DFT results

Crystal  Symmetry  Functional  DOS within ~0.4 eV of E_F [states/eV per atom]  Highest phonon frequency at q = 0 for the cell used in the calculation [cm^-1]
orthorhombic Ga₄PdSr  Cmcm  HSE06  0.299  225.2